r²SCAN run on β-PtI2 finished: K0 = 11 GPa
r2SCAN+rVV10 run on KAl(CN2)2 (space group Pnma) finished: calculated density = 1.92 g/cm3, cohesive energy Ec = 5.54 eV per atom
AMSET without the carriers' screening of phonons (r2SCAN's bands fitted to HSE06's, with spin-orbit coupling) run on Ag3Ge5P6 (space group I-43m), temperature: 900, bands: hse06, carriers: holes, doping: 19 finished: fraction of hole scattering due to polar phonons in the pure crystal at 900 K = 79 %, polar optical phonon scattering rate of holes in the pure crystal at 900 K = 44.8 per ps, p-type Seebeck coefficient S (10¹⁹ cm⁻³, 900 K, AMSET) = 495 μV/K
G₀W₀@r2SCAN run on HfTe (space group P4/nmm) finished: G0W0 quasiparticle lifetime of electrons 2 eV above the Fermi level = 3.9 fs, λ_IMFP of electrons at an energy of 2 eV (G0W0) = 1.7 nm, λ_IMFP of electrons at an energy of 5 eV (G0W0) = 0.9 nm, τh at 2 eV (G₀W₀) = 5.7 fs, inelastic scattering length of holes at 2 eV in the G0W0 approximation = 1.2 nm
r²SCAN run on MnScN2 (space group C2/m), (10-1) surface finished: specific surface energy = 1.47 J/m2
r²SCAN run on NbWO4 (space group Cmmm) finished: width of the transparency window above the lowest plasmon = 0.78 eV, hyperbolic window width ΔE = 0.86 eV, C* value in CIELAB colour space = 11, CIELAB lightness = 70, CIE a* = 6, yellowness (b*) = 10
r²SCAN run on Co3SnGe2 (space group P-62m) finished: K0 = 160 GPa
G₀W₀@r2SCAN run on Ba2BiHgO6 (space group Fm-3m) finished: reduction in band dispersion at EF by G₀W₀ corrections to r²SCAN = -17 %, G0W0 occupied bandwidth (r2SCAN starting point) = 7.08 eV, Z(EF) from r2SCAN-based G0W0 = 0.62